Calculations on BaPtSb (P-6m2) with HSEsol+SOC yield a density of states within about 0.2 eV of the Fermi level of 0.573 states/eV per atom and a mean Fermi velocity of 5.210 10⁵ m/s.
With AM05, we obtain for Ti5Ir3 (P4/mmm) a density of states within about 0.2 eV of the Fermi level of 0.678 states/eV per atom.
With PBEsol, we obtain for orthorhombic MnGa (Cmcm) ([100], [010] shear strain component = +1.2%) a density of states within about 0.2 eV of the Fermi level of 0.542 states/eV per atom, a mean Fermi velocity of 3.695 10⁵ m/s, a spin polarisation near the Fermi level of -8.32 %, a largest spin moment on one atom of 2.532 μB, an energy relative to the unstrained cell of -0.003 meV/atom and a shear stress of -0.003 GPa.
With BEEF-vdW, we obtain for La2CoSn (R3m) (remark: doubtful: the average over energy may be far from the value at the Fermi level itself, and can even change the other way) a density of states within about 0.2 eV of the Fermi level of 0.989 states/eV per atom.